Crystal, Symmetry, Case, Functional, Remark, Hf-177 isotropic HFCC [MHz], ¹⁷⁷Hf anisotropic hyperfine parameter b (A∥ = a + 2b) [MHz]
monoclinic HfO2, P2_1/c, "In dopant on a Hf site complexed with a C dopant on an O site, charge 0, spin 1/2, on the O site with 3 Hf at a mean 2.08 Å, about C1 symmetry, nucleus: Hf with 7 O at 2.04 to 2.26 Å, 3.02 Å from the atom with the most spin", r2SCAN on HSE06 geometries, the isotropic part lacks core polarization, 29.4, 1.79